Computed values

formula; space group; case; functional; remark; result
alpha-Al2O3; R-3c; point defect Hg_Al, net spin 1 μB at charge -2 and 0 μB at charge -3; HSE; such energies were too low in their lab check; "vertical photoionization energy for electron emission from charge state -3 2.13 eV; vertical PL energy, valence band hole captured by the defect at q = -3 5.98 eV"
4H-CSi; -; Al_Si-V_Si complex, on the hexagonal site of Si and the quasi-cubic site of Si, net spin 3 μB at charge -2 and 2 μB at charge -3; r²SCAN; "the spin is unsure; the pair isn't bound at some charges; such energies were too low in their lab check"; "vertical photoionization energy for electron emission from charge state -3 0.58 eV; vertical PL energy, valence band hole captured by the defect at q = -3 2.03 eV"
rutile GeO2; P42/mnm; point defect Cu_Ge, net spin 2 μB at charge -1 and 1 μB at charge -2; r²SCAN; such energies were too low in their lab check; "vertical photoionization energy for electron emission from charge state -2 1.12 eV; vertical PL energy, valence band hole captured by the defect at q = -2 1.38 eV"
cubic O3Y2; -; point defect O_i, net spin 0 μB at charge +2 and 1 μB at charge +1; HISS; "the host also self-traps holes; such values missed their lab check"; vertical photoionisation energy for hole release from charge state +2 5.92 eV
tetragonal O3SrTi; I4/mcm; point defect Ru_Ti, net spin 2 μB at charge 0 and 1 μB at charge -1; r²SCAN; "depends on the cell's size; may include a distortion of the host itself; such energies were too low in their lab check"; "vertical photoionization energy for electron emission from charge state -1 1.21 eV; vertical PL energy, valence band hole captured by the defect at q = -1 1.09 eV"
β-Ga2O3; -; vanadium-on-Ga substitution, on the Ga site with 6 O neighbours at a mean 2.00 Å, net spin 0 μB at charge +2 and 1 μB at charge +1, in a metastable form at charge +2; HISS; "the host also self-traps holes; such values missed their lab check"; vertical photoionisation energy for hole release from charge state +2 2.56 eV
OZn; -; point defect C_O, net spin 0 μB at charge +4 and 1 μB at charge +3; HISS; "the same atoms are lower as another defect; one charge is never the lowest (negative U); an unsure charge correction; such values missed their lab check"; "vertical photoionization energy for electron emission from charge state +3 2.87 eV; vertical PL energy, valence band hole captured by the defect at q = +3 0.59 eV"
bixbyite In2O3; Ia-3; point defect Se_O, net spin 1 μB at charge +3 and 0 μB at charge +2, in a metastable form at charge +3; HSE; "it has rearranged away from the named sites; one charge is never the lowest (negative U); the host also self-traps holes; such energies were too low in their lab check"; vertical photoionisation energy for hole release from charge state +3 0.99 eV
monoclinic HfO2; -; W_Hf-V_Hf complex, net spin 2 μB at charge +2 and 1 μB at charge +1; HSE; "the same atoms are lower as another defect; the pair isn't bound at some charges; the host also self-traps holes; such energies were too low in their lab check"; vertical photoionisation energy for hole release from charge state +2 2.56 eV
cubic CaF2; -; point defect La_Ca, net spin 0 μB at charge +1 and 1 μB at charge 0; HISS; such values missed their lab check; "vertical photoionization energy for electron emission from charge state 0 2.72 eV; vertical PL energy, valence band hole captured by the defect at q = 0 7.88 eV"
AsGa; -; point defect Cl_As, net spin 0 μB at charge +2 and 1 μB at charge +1; r²SCAN; "one charge is never the lowest (negative U); one charge would lose its carrier to a band; such energies were too low in their lab check"; "vertical photoionization energy for electron emission from charge state +1 0.41 eV; vertical PL energy, valence band hole captured by the defect at q = +1 0.55 eV"
monoclinic ZrO2; P21/c; Se on O's site, on the O site with 3 Zr neighbours at a mean 2.09 Å, net spin 0 μB at charge +8 and 1 μB at charge +7; DD-r2SCAN; "it has rearranged away from the named sites; one charge is never the lowest (negative U); an unsure charge correction; the host also self-traps holes; such values missed their lab check"; vertical photoionisation energy for hole release from charge state +8 3.67 eV
ordered Hf0.5Zr0.5O2; Pc; Si_Hf-V_O complex, on the O site with 2 Hf + 1 Zr neighbours at a mean 2.11 Å, net spin 1 μB at charge -1 and 0 μB at charge -2; HISS; "it has rearranged away from the named sites; such values missed their lab check"; vertical photoionization energy for electron emission from charge state -2 2.02 eV
Si; -; Bi_Si-Bi_Si complex, net spin 1 μB at charge +1 and 0 μB at charge 0; HISS; "one charge is never the lowest (negative U); it has rearranged away from the named sites; the pair isn't bound at some charges; such values missed their lab check"; "vertical photoionization energy for electron emission from charge state 0 0.74 eV; vertical PL energy, valence band hole captured by the defect at q = 0 0.67 eV"
CuAu-type In0.5Ga0.5As; -; point defect Ru_Ga, net spin 0 μB at charge +1 and 1 μB at charge 0; HSE; such energies were too low in their lab check; "vertical photoionization energy for electron emission from charge state 0 0.37 eV; vertical PL energy, valence band hole captured by the defect at q = 0 0.26 eV"
zinc-blende InP; F-43m; In on P's site, net spin 1 μB at charge -1 and 0 μB at charge -2; r²SCAN; "one charge would lose its carrier to a band; such energies were too low in their lab check"; "vertical photoionization energy for electron emission from charge state -2 0.16 eV; vertical PL energy, valence band hole captured by the defect at q = -2 0.87 eV"
beta-Si3N4; P63/m; P on Si's site next to interstitial O, net spin 1 μB at charge -2 and 0 μB at charge -3, in a metastable form at charge -3; HSE; "one charge is never the lowest (negative U); such energies were too low in their lab check"; "vertical photoionization energy for electron emission from charge state -3 2.87 eV; vertical PL energy, valence band hole captured by the defect at q = -3 2.90 eV"
anatase (O2Ti); -; point defect Co_Ti, net spin 3 μB at charge 0 and 4 μB at charge -1, in a metastable form at charge 0; HISS; "the same atoms are lower as another defect; the host also self-traps holes; such values missed their lab check"; vertical photoionisation energy for hole release from charge state 0 2.22 eV
wurtzite GaN; P63mc; As on N's site next to interstitial N, net spin 1 μB at charge 0 and 0 μB at charge -1; r²SCAN; "the pair isn't bound at some charges; such energies were too low in their lab check"; "vertical photoionization energy for electron emission from charge state -1 0.69 eV; vertical PL energy, valence band hole captured by the defect at q = -1 1.67 eV"
zinc-blende BN; -; point defect N_B, net spin 1 μB at charge -1 and 0 μB at charge -2, in a metastable form at charge -2; HSE; such energies were too low in their lab check; "vertical photoionization energy for electron emission from charge state -2 1.10 eV; vertical PL energy, valence band hole captured by the defect at q = -2 4.69 eV"
hexagonal La2O3; -; point defect Ge_La, net spin 1 μB at charge -2 and 0 μB at charge -3; r²SCAN; "one charge is never the lowest (negative U); it has rearranged away from the named sites; such energies were too low in their lab check"; vertical photoionization energy for electron emission from charge state -3 1.60 eV
diamond (C); -; As_C-V_C complex, net spin 2 μB at charge +1 and 1 μB at charge 0; r²SCAN; such energies were too low in their lab check; "vertical photoionization energy for electron emission from charge state 0 4.18 eV; vertical PL energy, valence band hole captured by the defect at q = 0 0.18 eV"
GaP; -; point defect Nb_Ga, net spin 2 μB at charge 0 and 1 μB at charge -1; HISS; "the spin is unsure; such values missed their lab check"; "vertical photoionization energy for electron emission from charge state -1 0.13 eV; vertical PL energy, valence band hole captured by the defect at q = -1 2.41 eV"